DFT results

formula, case, functional, remark, D_0 [eV]
gas-phase dissociation RhCp(CO)(thf) → RhCp(CO) + THF, thf: tetrahydrofuran, ωB97M-V//ωB97X-D3(BJ), not checked against measurements; a ground state's spin is unsure, 0.98
gas-phase dissociation ScCl3(PMe3) → ScCl2(PMe3) + Cl, -, r²SCAN-D4//ωB97X-D3(BJ), not checked against measurements, 5.49